DFT results

isolated H adatom on an h-BN monolayer | r²SCAN+rVV10 | nearest B neighbor distance at the minimum-energy binding site: 2.61 Å | Δz from the clean surface's topmost atom, at the most stable binding site: 2.60 Å | Bader charge at the lowest-energy site: 0.00 e | size of the adatom's Hirshfeld spin moment at its lowest-energy binding site: 0.89 μ_B